formula; system; method; remark; apparent activation energy relative to the separated neutral site and gas-phase HF [eV]
non-defective Al-O bond near the Al2O3-on-Ge(001) interface; 0.9 Å into the amorphous Al2O3 from interface 1, the upper (001) face of Ge against Al2O3, total charge 0, reaction: Al-O + HF → Al-F + H-O; r²SCAN; "one path at one site in one model; a route with other bond changes is lower; not checked against measurements"; 0.53